Simulation summary

Crystal & Case & Method & Remark & Result \\
\hline
the reaction HCOOH* → CHOH* + O* on Mo(110) precovered with 10.7 O per nm² & 1.12 nm² cell & r2SCAN+rVV10//rev-vdW-DF2 & the same calculation in rev-vdW-DF2 missed its lab check on clean surfaces' barriers; the layer has a lower arrangement that the search missed; the barrier may be far too high, as the path may not begin at the reactant's lowest pose; counts from the reactant's rearranged layer; the top may be too high, as its layer is in a higher form than the reactant's & E$_{a}$,rev (from separately adsorbed products) 2.36 eV; ΔE$_{TS}$ relative to the clean surface (gas-phase reference for both) 1.41 eV \\
surface reaction RuO$_{3}$_ads → RuO$_{2}$_ads + O_ads on Ru(0001) with 3.9 × 10¹⁴ cm⁻² of preadsorbed C & 1.02 nm² surface supercell & optB88-vdW//rev-vdW-DF2 & the same calculation in rev-vdW-DF2 missed its lab check on clean surfaces' barriers; the layer rearranges into a higher form than its reference, and a lower one may exist; the search may have missed a lower arrangement of the layer & E$_{a}$,rev (from separately adsorbed products) 0.78 eV \\